Simulation summary

According to DFT (r2SCAN), orthorhombic Au5AgCu6 (Cmmm, No. 65) has an absorptive part of the interband relative permittivity at 3 eV of 6.7 and an absorptive part of the interband relative permittivity at 5 eV of 4.7.
According to r2SCAN+rVV10, orthorhombic Os2NaO2Br6 (Immm, No. 71) has a distance between the nearest osmium and oxygen atoms of 1.84 Å, a distance between the nearest osmium and bromine atoms of 2.49 Å and a distance between the nearest sodium and bromine atoms of 3.11 Å.
At the DFT (r2SCAN) level, tetragonal Zn3FeLa4 (P4/mmm, No. 123) shows a D_calc of 6.43 g/cm3.
According to DFT (r2SCAN), tetragonal ordered Hf0.5Zr4.5Sn (P4/mmm, No. 123) has an average Bader volume per Hf atom of 24.2 Å3, an average Bader volume per Zr atom of 20.6 Å3 and an average Bader volume per Sn atom of 31.0 Å3.